Simulation summary

1. Σ13(320) grain boundary in Mo with vacancies at both the loose site and the tight site: r2SCAN (VASP, on a learned potential's structure, cutoff ev: 450, mesh ang: 32, semicore: True) GB segregation energy E<sub>seg</sub> per defect -1.80 eV, specific grain-boundary energy 3.105 J/m2
2. Σ13(510) GB in Mo with O_i (site 1) + O_i (site 2): LDA (VASP, on a learned potential's structure) GB segregation energy E<sub>seg</sub> per defect -2.35 eV
3. Σ5(210) Cu GB with S_Cu at the tight site in a cell enlarged by a factor of 2: r2SCAN (VASP, on a learned potential's structure, cutoff ev: 450, grain ang: 13.5, mesh ang: 32, relaxed ang: 9.5) GB segregation energy E<sub>seg</sub> per defect -1.07 eV, specific grain-boundary energy 0.41 J/m2
4. a Σ13(510) grain boundary in Mo with C in hole 1: r2SCAN (our DFT code, on a learned potential's structure, mesh ang: 32) GB segregation energy E<sub>seg</sub> per defect -2.31 eV, specific grain-boundary energy 0.5 J/m2
5. O-decorated (11-21) grain boundary of Ru (interstitial site no. 1): r2SCAN (our DFT code, on a learned potential's structure, mesh ang: 32) GB segregation energy E<sub>seg</sub> per defect -0.77 eV
6. Σ17(410) grain boundary in Cu with substitutional O at the loose site: r2SCAN (VASP, on a learned potential's structure, cutoff ev: 450, mesh ang: 32) GB segregation energy E<sub>seg</sub> per defect -0.95 eV
7. Σ9(221) grain boundary in Cu with C at interstitial site 1, O at the loose substitutional site and S at the tight substitutional site: HSE06 (VASP, on a learned potential's structure, coarse mesh) GB segregation energy E<sub>seg</sub> per defect -0.69 eV, specific grain-boundary energy -0.91 J/m2
8. a (10-12) grain boundary in Ru with C in hole 2: r2SCAN (our DFT code, on a learned potential's structure, mesh ang: 32) GB segregation energy E<sub>seg</sub> per defect -0.88 eV, specific grain-boundary energy 0.2 J/m2
9. Cu Σ7(123) GB with interstitial S at site 3 and substitutional C at the compressed site (2× supercell): r2SCAN (our DFT code, on a learned potential's structure, mesh ang: 32) GB segregation energy E<sub>seg</sub> per defect -0.64 eV, specific grain-boundary energy 0.52 J/m2
10. Σ = 5 (210) molybdenum grain boundary with sulfur segregated to the tight substitutional site: PET-MAD (a learned potential, relaxed ang: 6.5) GB segregation energy E<sub>seg</sub> per defect -1.91 eV, specific grain-boundary energy 0.57 J/m2, volume expansion per unit boundary area 0.852 Å